Crystal  Symmetry  Case  Method  Remark  Result
double perovskite Sr2InNbO6  #14  Ti atom occupying a Nb lattice site, in the growth that favours it most  r2SCAN with HSE06 band edges  further charges may be stable  E_form at the VBM (q = 0) 1.49 eV; E_form at the VBM (q = -1) 2.65 eV
Si2(CN2)N2  Aea2  Co on C's site, in equilibrium with the phases into which the crystal would decompose  r2SCAN with HSE06 band edges  -  E_form at the VBM (q = 0) 4.41 eV; E_form at the VBM (q = -1) 7.53 eV; E_form at the VBM (q = -2) 11.30 eV; E_form at the VBM (q = -3) 16.20 eV